Relaxed structures from a DFT study of one impact of a neutral 50 eV Ar atom on a rearranged form of amorphous SiO2 with F; incident along the normal, aimed at a point 0.1 Å from the highest Si atom, on a line that passes 0.89 Å from F 0.8 Å above the top and 0.10 Å from Si 0.4 Å below the top

They can include metastable forms, forms that only their symmetry keeps from distorting, and reference structures, such as a clean host or a free molecule. Many lattices were held, and may come from another functional. Learned potentials proposed many of the starting structures, and made any amorphous part.

A slab after an impact (12 F, 12 H, 108 O and 58 Si atoms), relaxed in r2SCAN with the first 38 atoms held:
190
Lattice="11.8639 12.0409 0 -12.2324 12.0409 0 0 0 24.7" pbc="T T F"
H -5.553 8.504 2
H 6.495 8.504 2
H 1.397 2.37 2.221
H -0.609 11.547 2.235
H 1.212 14.411 2.221
H -6.341 16.294 2.189
H 5.707 16.294 2.189
H -0.793 23.588 2.235
O 0.269 11.59 2.618
O 0.085 23.631 2.618
O 0.771 2.226 2.933
O 0.587 14.267 2.933
O -4.071 15.686 3.092
O 7.977 15.686 3.092
H -1.415 4.226 3.212
H -1.599 16.267 3.212
Si -5.477 8.685 3.449
Si 6.571 8.685 3.449
Si -5.627 15.999 3.436
Si 6.421 15.999 3.436
O -4.856 10.182 3.744
O 7.192 10.182 3.744
Si -11.461 12.805 3.654
Si 0.587 12.805 3.654
H 2.94 4.14 3.884
H 2.756 16.181 3.884
Si -2.604 3.98 4.027
Si -2.789 16.021 4.027
O -4.499 7.546 4.092
O -6.972 8.57 4.086
O 5.076 8.57 4.086
O -6.291 14.709 4.147
O 5.757 14.709 4.147
O -4.683 19.587 4.092
O -9.996 12.446 4.21
O 2.052 12.446 4.21
O -5.744 17.223 4.481
O 6.304 17.223 4.481
O 8.847 12.167 4.519
O -3.115 12.205 4.574
O -3.1 17.464 4.713
O -0.408 0.81 4.758
O -2.958 5.379 4.808
O -0.529 12.893 4.831
O -2.336 2.652 4.915
O -2.452 14.745 4.928
Si -4.521 18.2 4.929
Si -4.373 6.188 4.97
O -8.104 10.786 5.049
Si 7.907 10.93 5.01
Si -4.118 10.963 5.01
Si 9.948 13.16 5.204
Si 2.8 4.196 5.304
O 3.793 10.666 5.27
Si -2.053 13.218 5.286
Si 2.632 16.334 5.323
Si 4.322 9.154 5.429
Si -7.723 9.259 5.384
Si -8.966 12.104 5.418
O -8.072 13.43 5.448
Si 2.994 12.083 5.492
Si 5.01 14.573 5.597
Si -7.066 14.652 5.578
O 2.433 17.899 5.625
O 2.418 5.717 5.745
O 4.146 13.209 5.652
O 2.767 20.482 5.726
O 2.979 8.267 5.775
O -3.128 9.903 5.786
O 1.683 3.18 5.921
O 8.86 9.931 5.884
O 4.04 15.813 5.926
O -7.97 15.98 5.885
O 6.724 11.462 6.017
O -5.212 11.553 6.018
O 1.44 15.473 6.027
O -4.552 6.472 6.536
O -4.593 18.369 6.511
Si 2.656 19.132 6.626
Si 2.836 6.934 6.66
O 5.325 8.887 6.723
O -6.782 9.152 6.741
O -9.793 11.858 6.797
O 2.08 11.993 6.842
O 9.962 13.019 6.831
O 6.099 14.645 6.788
O -6.076 14.775 6.804
O -2.058 13.284 6.926
O -0.934 15.64 7.237
O -0.561 3.181 7.28
F -6.983 12.32 7.292
Si 1.044 3.05 7.399
Si -3.027 9.84 7.415
O -3.659 15.378 7.365
Si 9.027 9.717 7.493
O 8.624 15.197 7.491
Si 0.664 15.445 7.456
O 4.047 18.936 7.457
Si 6.746 11.532 7.647
Si -1.861 2.329 7.738
O 4.099 6.804 7.676
O 1.478 7.054 7.712
Si -5.495 11.642 7.706
Si -2.204 14.734 7.693
O 1.41 19.209 7.663
O -2.986 8.255 7.823
O -3.142 20.181 7.799
Si -4.131 7.118 7.949
Si 7.217 14.505 7.912
Si -4.976 14.588 7.929
Si -4.137 18.915 7.941
Si 5.279 7.91 8.047
Si -6.941 8.149 8.041
O -1.654 10.529 7.975
O -4.31 10.491 8.072
O 7.48 12.903 8.096
O -1.861 22.441 8.051
O 1.566 1.811 8.247
O 1.535 4.386 8.245
O 7.675 10.321 8.203
O -4.679 13.026 8.181
O 0.961 14.029 8.188
O 5.248 11.503 8.282
Si -10.148 12.295 8.31
Si 1.616 12.556 8.305
O 1.189 16.654 8.399
O 6.652 7.266 8.547
O -5.503 7.664 8.602
Si 0.817 5.671 8.779
O -11.422 11.434 8.845
Si 0.87 18.191 8.809
O -0.773 5.639 8.872
O -3.446 5.964 8.883
O -3.335 17.915 8.922
O 0.5 11.592 9.031
O -0.72 18.445 8.961
O -6.332 11.084 9.074
Si 1.448 7.932 9.207
O -0.053 8.421 9.186
O 3.007 12.682 9.17
O -1.734 2.033 9.312
O -7.786 8.759 9.272
Si -1.069 11.16 9.345
O -8.902 12.188 9.314
O -2.187 14.694 9.309
Si -0.949 22.827 9.341
O 4.92 8.712 9.395
O 6.8 15.039 9.389
O -5.457 15.193 9.365
O 2.445 9.116 9.466
Si 4.447 12.08 9.595
Si -2.125 5.946 9.785
Si -2.046 18.226 9.855
O 1.516 6.492 10.006
Si -7.435 11.821 9.971
O -1.932 12.322 10.003
O 1.607 18.473 10.216
O -0.617 21.507 10.212
Si 3.817 9.327 10.349
O 10.394 11.727 10.331
O 5.417 13.071 10.412
Si -2.545 13.702 10.527
O -1.949 7.336 10.616
Si -0.874 8.538 10.598
O -1.294 10.065 10.573
O 4.11 10.863 10.623
O -6.791 13.183 10.605
Si 9.726 13.168 10.588
Si 6.728 13.999 10.644
Si -5.577 14.253 10.694
F -2.221 4.74 10.794
O 8.116 13.161 10.814
F -1.833 17.01 10.825
O -2.29 19.535 10.781
Si -7.891 9.123 10.85
O -4.1 13.613 10.964
O -7.789 10.712 11.13
Si -1.178 20.55 11.385
O 2.541 20.645 11.407
F -6.736 8.339 11.598
Si 1.603 19.346 11.575
F 3.617 8.573 11.71
F 0.161 8.307 11.777
F -1.763 14.191 11.802
F -1.464 1.735 11.877
F -5.951 15.2 11.904
F 6.505 14.798 11.975
O 0.082 19.736 11.98
F -1.891 21.362 12.535
F 2.165 18.464 12.749
